Computed values

Calculations on the etch step (*Ge)2(*SiH)Ge• + HBr(g) → (*Ge)2(*SiH)GeBr + H(g) (the dangling bond taking Br from HBr) on Si0.5Ge0.5(100)-(2×1), with one H on each dimer atom (1.22 nm² cell) with r2SCAN+rVV10 (remark: not checked against measurements; one random arrangement of the alloy) yield an initial-state adsorption energy Ead (negative for binding) of -0.28 eV, a reaction energy from separated reactants to separated products of 0.59 eV, a ΔE (separated reactants → adsorbed products) of 0.58 eV and a desorption energy of the gas-phase product of 0.01 eV.

With TASK, we obtain for O_i point defect near the interface of a-HfO2 on a-InGaZn4O7 (amorphous InGaZn4O7 side of interface 2, depth 5.1 Å, bound to 2 Ga and 2 Zn in the 0 charge state, 2 Ga and 2 Zn in the -2 state) (remark: one site in one model; shallow levels aren't counted; the defect moves or rebonds away from this site) an equilibrium charge state for EF = E_VBM of a-InGaZn4O7 of 0.00 e and a stable defect charge for the Fermi level at the bottom of the conduction band of amorphous InGaZn4O7 of -2 e.